Task: estimate the r²SCAN result for Ca3Pt2Au in P4/mmm.
Answer: platinum 5d occupation number per atom 9.5, band center ε_5d − EF of occupied Pt states -2.79 eV, gold 5d occupation number per atom 9.9 and band center ε_5d − EF of occupied Au states -4.77 eV

Q: What does r²SCAN give for orthorhombic La2Ag3Sn6 in Cmcm?
A: The lanthanum 5d occupation number per atom is 2.3, the band center ε_5d − EF of occupied La states is -2.14 eV, the lanthanum 4f occupation number per atom is 0.1, the band center ε_4f − EF of occupied La states is -1.44 eV, the silver 4d occupation number per atom is 9.8 and the band center ε_4d − EF of occupied Ag states is -5.14 eV.